DFT results

At the HSE level, Al on Zr's site next to a vacancy of O in monoclinic ZrO2 (P21/c) (charge 0, spin 1/2, on the O site with 3 Zr at a mean 2.09 Å, about C1 symmetry, nucleus: Zr with 6 O at 2.04 to 2.26 Å, with the most spin) (remark: hardly checked against measurements for such a metal; much of the isotropic part may be the PAW potential's error; the isotropic part is numerically unsure by about 3 MHz; the orbital term is left out, and may be large; the isotropic part lacks core polarization) shows an a_iso(⁹¹Zr) of -93.0 MHz.
According to PBEsol on HSE06 geometries, Rh on Hf's site in HfZrO4 (Pc) (polar orthorhombic phase, Hf and Zr in alternate (001) planes, charge 0, spin 1/2, about C1 symmetry, nucleus: Zr with 7 O at 2.08 to 2.30 Å, 3.65 Å from the atom with the most spin) (remark: hardly checked against measurements for such a metal; the isotropic part is numerically unsure by about 3 MHz; the isotropic part lacks core polarization) has an a_iso(⁹¹Zr) of -7.64 MHz.